Computed values

Task: estimate the hybrid DFT (HSE06) result for KWCl6 [C2/c].
Answer: largest sphere-integrated W moment magnitude 0.60 Bohr magnetons

Task: estimate the hybrid DFT (HSE06) result for Sr3CaMn2Ti2O12 [Cmm2].
Answer: largest sphere-integrated Mn moment magnitude 2.58 Bohr magnetons

Task: estimate the hybrid DFT (HSE06) result for MgMn3CrO8 [Cm].
Answer: largest sphere-integrated Mn moment magnitude 3.33 Bohr magnetons and largest sphere-integrated Cr moment magnitude 2.44 Bohr magnetons

Task: estimate the hybrid DFT (HSE06) result for K6NbP4 [P63mc].
Answer: largest sphere-integrated P moment magnitude 0.18 Bohr magnetons and largest sphere-integrated Nb moment magnitude 0.11 Bohr magnetons